| compound | symmetry | system | method | remark | result |
|---|---|---|---|---|---|
| C12H22Au2Cl6F4P2 | C2/m | - | r2SCAN+rVV10 | - | electric field gradient V$_{zz}$ at Au -57.9 ×10²¹ V/m²; η$_Q$(Au) 0.07; magnitude of C$_Q$(Au) 766 MHz; highest Au NQR frequency 383 MHz |
| MnGa$_5$ | No. 140 | - | r2SCAN with spin–orbit coupling | - | μ$_{orb}$ of Mn (spins ∥ c) 0.015 μB; manganese orbital moment m$_{orb}$ for S ∥ a 0.016 μB |
| Cd$_3$ZnO$_4$ | No. 31 | promethium incorporated on the cadmium sublattice (Pm$_{Cd}$), 2a position (0, 0.16, 0), optimal growth conditions for forming this defect | r2SCAN with HSE06 band edges | further charges may be stable; Its formation energy is below zero at every Fermi level, so either the crystal takes up this defect in bulk, or a competing phase that would limit it isn't listed | defect formation energy at the valence band maximum (q = 0) -0.44 eV |
| Pd$_5$AuAs | No. 123 | - | r²SCAN | - | electric field gradient V$_{zz}$ at Au 5.50 ×10²¹ V/m²; η$_Q$(Au) 0.00; magnitude of C$_Q$(Au) 72.7 MHz; highest Au NQR frequency 36.3 MHz |
| LaYSc$_3$ | No. 12 | - | r²SCAN | - | electric field gradient V$_{zz}$ at La -8.33 ×10²¹ V/m²; η$_Q$(La) 0.36; magnitude of C$_Q$(La) 41.5 MHz; highest La NQR frequency 8.77 MHz; electric field gradient V$_{zz}$ at Y -3.05 ×10²¹ V/m²; η$_Q$(Y) 0.41 |
| MgHgO$_2$ | No. 15 | - | r²SCAN | - | electric field gradient V$_{zz}$ at Hg -68.7 ×10²¹ V/m²; η$_Q$(Hg) 0.05 |
| VPd$_6$Ga | No. 123 | - | r2SCAN with spin–orbit coupling | - | μ$_{orb}$ of V (spins ∥ c) 0.012 μB; vanadium orbital moment m$_{orb}$ for S ∥ a 0.012 μB |
| K$_3$YIr$_2$O$_9$ | No. 194 | - | r2SCAN with spin–orbit coupling | - | μ$_{orb}$ of Ir (spins ∥ c) -0.022 μB; iridium orbital moment m$_{orb}$ for S ∥ a -0.019 μB |